[r2SCAN+rVV10//rev-vdW-DF2] reaction SiF* → F* + Si* on Si-terminated C49-TiSi2(021) (axes a < c < b) (remark: not checked against measurements): energy of reaction with all species adsorbed separately = 0.20 eV